First-principles data

With DFT (PBEsol), we obtain for the (001) surface plane of MgAl [Fd-3m, no. 227] (4.2 Å film) an electron work function of 3.67 eV.